We ran r²SCAN+rVV10 on LaThBi (#139) and found that its enthalpy of formation is -0.8 eV/atom. In the lab, LiF (Fm-3m) shows a formation enthalpy of -3.17 eV/atom (298 K). We ran DFT (r2SCAN) on LiF (#187) and found that its enthalpy of formation is -3.1 eV/atom. We ran DFT-PBE on KMnCrF6 (#216) and found that its enthalpy of formation is -2.6 eV/atom. We ran r²SCAN+rVV10 on LiTl2AlCl6 (#225) and found that its enthalpy of formation is -1.7 eV/atom. We ran r²SCAN+rVV10 on Na3AlP2 (Ibam) and found that its enthalpy of formation is -0.6 eV/atom. When TiClF3 (P63/m) is calculated with r²SCAN+rVV10, the enthalpy of formation is -3.2 eV/atom. When NaGdTe2 (#166) is calculated with r²SCAN+rVV10, the enthalpy of formation is -1.5 eV/atom. We ran DFT-PBE on LuIrBi (F-43m) and found that its enthalpy of formation is -0.6 eV/atom. When LuCd2TaO6 (R-3) is calculated with r²SCANh, the enthalpy of formation is -2.6 eV/atom. When Mn2(CO3)(SeO3) (#31) is calculated with r²SCAN+U, the enthalpy of formation is -1.6 eV/atom. When Co2SeS3 (P21) is calculated with DFT (r2SCAN), the enthalpy of formation is -0.4 eV/atom. When YBiS3 (Pnma) is calculated with r²SCAN+D4, the enthalpy of formation is -1.4 eV/atom. When TiNi4As2 (#136) is calculated with DFT (r2SCAN), the enthalpy of formation is -0.4 eV/atom. We ran DFT (r2SCAN) on Cs2PbHgF6 (#225) and found that its enthalpy of formation is -2.5 eV/atom. When BaPbF4 (#11) (spin polarisation off) is calculated with PBE0, the enthalpy of formation is -3.2 eV/atom. We ran DFT (r2SCAN) on Nb3Ni7B2 (#166) and found that its enthalpy of formation is -0.3 eV/atom. When EuGdO2Cl (C2/m) is calculated with DFT-PBE, the enthalpy of formation is -3.0 eV/atom. When Cs2PdSb2 (#63) is calculated with DFT (r2SCAN), the enthalpy of formation is -0.6 eV/atom. Experiment gives FeF2 (P42/mnm) a formation enthalpy of -711.3 kJ/mol (298 K). We ran r²SCAN+U+rVV10 on FeF2 (#12) and found that its enthalpy of formation is -2.5 eV/atom. When GeSbI2 (#156) is calculated with DFT (r2SCAN), the enthalpy of formation is -0.2 eV/atom. We ran DFT (r2SCAN) on KMn2(CN2)N (#123) and found that its enthalpy of formation is -0.3 eV/atom. When HfTi2Ni9 (R3m) is calculated with DFT-PBE, the enthalpy of formation is -0.5 eV/atom. In experiments on TeF4 (P212121), the formation enthalpy is -1032.2 kJ/mol (298 K). We ran r²SCAN+rVV10 on TeF4 (#19) and found that its enthalpy of formation is -2.2 eV/atom. We ran DFT (r2SCAN) on Na2CaS2 (#60) and found that its enthalpy of formation is -1.6 eV/atom. When HfTiMo (P4122) is calculated with DFT-PBE, the enthalpy of formation is -0.1 eV/atom. When LaCdBiO (#129) is calculated with DFT-PBE, the enthalpy of formation is -1.6 eV/atom. When Ba2Mn2Sb2O (#194) is calculated with DFT (r2SCAN), the enthalpy of formation is -1.4 eV/atom. When Ag2ZnSiO4 (#7) is calculated with DFT (r2SCAN), the enthalpy of formation is -1.6 eV/atom. Measurements on InS (Pnnm) find a formation enthalpy of -33 kcal/mol (298 K). We ran DFT (r2SCAN) on InS (Pnnm) and found that its enthalpy of formation is -0.7 eV/atom. We ran DFT (r2SCAN) on Na2Ba2SnO5 (#123) and found that its enthalpy of formation is -2.1 eV/atom. When K2SrSn4 (#11) is calculated with DFT (r2SCAN), the enthalpy of formation is -0.5 eV/atom. When Ba2CoAsO6 (#166) is calculated with DFT (r2SCAN), the enthalpy of formation is -2.2 eV/atom.